Simulation summary

Calculations on a Pt interstitial defect in α-aluminum fluoride [R3̄c] with DFT-HSE06 (remark: the guest may have taken a host atom's site; this charge state isn't settled) yield a shortest Pt–F separation, defect charge +4 of 1.89 Å and a shortest Pt–F separation, defect charge +3 of 1.93 Å.